First-principles data

Li2BaSnSe4 (space group I-42m) by an optimally tuned hybrid with spin-orbit coupling -> computed bandgap energy 3.27 eV [measured: band gap = 2.18 eV (tetragonal)]
AgTi2(PO4)3 (space group R-3c), gap: G0W0 by the Bethe-Salpeter equation (on r2SCAN's bands, from G0W0's gap) -> computed optical gap (first bright exciton, based on the G₀W₀ band gap) 3.77 eV
KCuO (space group Cmcm) by r²SCAN -> computed E_P at the smallest direct gap 0.00 eV
Ba2CaTaO5(OH) (space group Cm) by HSE -> computed bandgap energy 5.60 eV
K5Na (space group P63/mmc) by r²SCAN -> computed bandgap energy 0.00 eV
ZrV2O7 (space group R-3m) by HSE -> static dielectric constant 14.7 [measured: ZrV2O7 (Pa-3): static permittivity = 15.8 (ceramic, 298 K, above 10 MHz, ionic relaxation and grain-boundary polarisation frozen out, some porosity)]
Sr2GaTaO6 (space group I4/m) by HSE -> computed bandgap energy 5.74 eV
Li2SeI6 (space group C2/m) by r2SCAN+rVV10 -> net spin moment 0.00 μB per atom
Na2HgPb (space group F-43m) by PBEsol with the coupling to phonons -> Sommerfeld coefficient 2.46 mJ/(mol K²)
Ba5Zr2O9 (space group P2/c) by r²SCAN -> volume per atom 17.7 Å³ per atom
Rb2BaHg2F4 (space group Cmmm) by r2SCAN+rVV10 -> theoretical density 5.75 g/cm3, atomisation energy per atom 3.47 eV per atom
NaTaNbSe4 (space group P3m1) by optB86b-vdW -> theoretical density 6.68 g/cm3, energy relative to competing phases 53 meV/atom, Fermi-level density of states 0.52 per eV per atom
TlPaOCl4 (space group C2/m) by r²SCAN -> ε_elec from r2SCAN 3.80
BaMn2Sb2 (space group P-3m1) by r²SCAN -> m_h* along the heaviest direction 1.45 m₀, vertical energy spacing from the valence band edge to the next band below 0.00 eV, minimum energy separation to the next conduction band for states near the CBM 0.89 eV, minimum splitting between the top two valence bands near the VBM 0.00 eV
GeBr2 (space group P-3m1) by r²SCAN -> theoretical density 4.18 g/cm3, energy relative to competing phases 38 meV/atom, atomisation energy per atom 2.73 eV per atom
K2SnH6 (space group Fm-3m) by r2SCAN+rVV10 -> formation energy per atom -0.07 eV per atom
PbBi2Se4 (space group R-3m) by r2SCAN+rVV10 -> net spin moment 0.00 μB per atom
Li2BeSiO4 (space group I-42m), temperature: 300 by r²SCAN -> r2SCAN-BTE phonon thermal conductivity at room temperature, maximised over all directions 67.88 W/m·K, mean κ_lat at room temperature with no phonon–isotope scattering (r2SCAN phonon BTE) 57.02 W/m·K, proportion of heat-carrying phonon scattering due to four-phonon interactions in an r2SCAN BTE calculation at room temperature 3 %, cutoff MFP giving half of the total lattice thermal conductivity at room temperature by the BTE with the r2SCAN meta-GGA 48.2 nm
BaZnInPb2 (space group I4mm) by r²SCAN -> phonon-limited electrical resistivity at room temperature in the lowest-resistivity direction 11.58 μΩ-cm
SrCrMoS4 (space group Pm) by r2SCAN+rVV10 -> formation energy per atom -1.27 eV per atom
Y3Rh3Ga8 (space group Immm) by r²SCAN -> volume per atom 17.8 Å³ per atom
Ni3ZnGaGe (space group P-6m2) by GGA-PBEsol -> phonon-limited electrical resistivity at room temperature in the lowest-resistivity direction 3.07 μΩ-cm, ρ_max/ρ_min over crystal directions 9.44, ρ(300 K) for 8 nm × 8 nm wire 6.3 μΩ-cm
ZnBeCl4 (space group I-4) by r²SCAN -> piezoelectric coefficient e_33 along the direction of its maximum 0.11 C/m2, maximum longitudinal piezoelectric strain coefficient 4.8 pC/N, largest g_33 over all crystal orientations 113.3 mV m/N, maximum shear piezoelectric coefficient 17.3 pC/N, hydrostatic charge constant (d_h) 0.0 pC/N, maximum electromechanical coupling coefficient k_t² 0.8 %
Mg3Pt3ZnGe3 (space group P3m1) by r²SCAN -> solar absorptance of a flat surface 38 %, LSPR quality factor −ε′/ε″ (λ = 633 nm) 0.61, optical reflectance for 633 nm light 56 %, visible light transmission (VLT) at 10 nm film thickness 48 %, reflectance difference between polarizations at 633 nm 14 points, second-largest principal plasma energy ħω_p as a fraction of the largest 1